{"formula": "hydroxylated m-HfO₂(1̄11) with 2.3 terminal OH, 2.3 bridging OH and 2.3 H₂O per nm²", "case": "O atom (bonded to Mo) of intact adsorbed MoO2Cl2, adsorption density 0.76 nm⁻²", "xc": "PBEsol ΔSCF on r2SCAN+rVV10 geometries", "remark": "not checked against measurements; a bond of the surface opens", "O 1s XPS chemical shift referenced to the O atom bonded to Mo in the free MoO₂Cl₂ molecule [eV]": -2.49}